Calculated properties

DFT (r2SCAN) run on ScMg2Pd9 in P4/mmm finished: resistivity–mean free path product along the worst axis = 10.4 ×10⁻¹⁶ Ω m²
DFT (r2SCAN) run on Ir₃Ru₃W₂ in Pm, monoclinic finished: resistivity–mean free path product along the worst axis = 13.4 ×10⁻¹⁶ Ω m²